1. HfSe2 (R-3m), at 300 K: r2SCAN+rVV10 median group speed of heat-carrying modes in the direction of best heat conduction 2.2 km/s, τ_median of heat carriers along the axis of largest κ 24 ps